Computed values

- Fe6BGe2 in P-62m, Pb(Ge), 1 out of 6: GGA-PBEsol density of states within about 0.4 eV of the Fermi level 0.699 states/eV per atom, spin polarisation near the Fermi level -49.24 %, net spin moment of the cell 37.77 μB, largest spin moment on one atom 2.305 μB
- Cu4Zn3 in R-3: HISS density of states within about 0.4 eV of the Fermi level 0.216 states/eV per atom
- D019 WCo3 in P63/mmc, Y(W), 1 out of 6: r²SCAN density of states within about 0.4 eV of the Fermi level 0.643 states/eV per atom, spin polarisation near the Fermi level -25.29 %, net spin moment of the cell 8.521 μB, largest spin moment on one atom 0.690 μB
- PdNi3Se6 in R3, v(Ni) (q = 0) (site 3 of 3), cell size N_atoms = 30: HSE12s density of states within about 0.4 eV of the Fermi level 0.427 states/eV per atom
- CuIn2 in Fm-3m: r²SCAN density of states within about 0.4 eV of the Fermi level 0.315 states/eV per atom
- Zr2FeSi2 in C2/m, v(Fe) (q = 0), cell size N_atoms = 30: EV93 density of states within about 0.4 eV of the Fermi level 0.640 states/eV per atom
- Ta2Nb2Ir in Fmmm: r²SCAN density of states within about 0.4 eV of the Fermi level 0.637 states/eV per atom
- Y5S7 in C2/m: AM05 density of states within about 0.4 eV of the Fermi level 0.174 states/eV per atom
- MgPd7Sb2As2 in C2/m: HSE density of states within about 0.4 eV of the Fermi level 0.364 states/eV per atom
- YIrAsO in P4/nmm, v(Ir) (q = 0), cell size N_atoms = 32: r2SCAN+SOC density of states within about 0.4 eV of the Fermi level 0.289 states/eV per atom
- Ba2Au3SnSb4 in C222, Sr substituting for Ba, 1 in 6: GGA-PBEsol density of states within about 0.4 eV of the Fermi level 0.338 states/eV per atom
- CuGeAsS in R3m, P(As), doped with 6.25% phosphorus: HSE density of states within about 0.4 eV of the Fermi level 0.022 states/eV per atom
- Fe6CoGe in P4/mmm: GGA-PBEsol density of states within about 0.4 eV of the Fermi level 0.862 states/eV per atom, spin polarisation near the Fermi level -18.80 %, largest spin moment on one atom 2.409 μB
- Ti4C2SbP in P-6m2, Sn(Sb), 1 out of 4: GGA-PBEsol density of states within about 0.4 eV of the Fermi level 0.448 states/eV per atom
- TiAl3 in I4/mmm, La substituting for Ti (site 2 of 2), 12.5% La: vdW-DF3-opt1 density of states within about 0.4 eV of the Fermi level 0.401 states/eV per atom
- B6C in R-3m, Ga(C), 1 out of 8: r²SCAN density of states within about 0.4 eV of the Fermi level 0.068 states/eV per atom